Calculated properties

the reaction Mo(acac)* → Mo(CH3C(O)CC(CH3)O)* + H* on Mo(110) (acac: acetylacetonate) was studied in rev-vdW-DF2 (remark: this method missed its lab check), where its activation barrier from the adsorbed reactant equals 0.57 eV.